rhombohedral CaFe4O8Zn (R3m) by PBE+U → net magnetization 0.71 Bohr magnetons per atom
monoclinic B2Na2Ni2O7 (Cc) by PBE+U → net magnetization 0.00 Bohr magnetons per atom
monoclinic S5TaV (Pm), at the lattice parameters of TaNbS5 by DFT (PBEsol) → net magnetization 0.08 Bohr magnetons per atom
monoclinic chromous iodide (P2_1), +1.5% isotropic strain within the (010) plane by SCAN → net magnetization 0.00 Bohr magnetons per atom
rhombohedral BiCl12K4V (R-3m) by r2SCAN meta-GGA (remark: doubtful) → net magnetization 0.06 Bohr magnetons per atom
cubic CoCr4MgO8 (F-43m) by HSE06 hybrid DFT (remark: not the ground state) → net magnetization 1.07 Bohr magnetons per atom
MnWF6 (R-3), +1.6% biaxial strain in the (0001) plane, other dimensions held by DFT (PBE) → net magnetization 0.38 Bohr magnetons per atom
orthorhombic CoFe2Pt (Amm2), uniaxial strain ∥ [001]: +3% by r2SCAN meta-GGA → net magnetization 2.07 Bohr magnetons per atom